First-principles data

α-cristobalite SiO2(101) with 4.9 single silanols per nm², reaction O-H* + SiMe3(OMe) → O-SiMe3* + MeOH (first ligand exchange), 1.63 nm² cell | r2SCAN+rVV10 | bond distance of the new Si-O bond in the product state: 1.67 Å
Cl-terminated Si(100)-(2×1) (one Cl per dimer atom), etch step (*Si)2SiCl2 + H2O(g) → (*Si)SiCl2(OH) + *SiH (H2O breaking the Si-Si back bond; once the site has reacted with 1 Cl2), 1.18 nm² surface cell | r2SCAN+rVV10 (remark: includes the strain of a crowded layer) | product Si-O bond length (new bond): 1.63 Å | product Si-H bond length (new bond): 1.48 Å